Calculated properties

When the fcc Ir(111) / 12.1 C atoms per nm² / fcc Ir(111) junction (listed from the bottom up, close-packed rows parallel, the two leads aligned) is calculated with LAK + Landauer transport (remark: the same calculation in r2SCAN missed its lab check on sharp joins of pure metals; an idealized interface; a lower structure may exist), the Sharvin-corrected specific resistance is 1.50 fΩ m², the mean electron reflectivity is 73.6 % and the G/A (Landauer) is 0.4903 ×10¹⁵ S/m².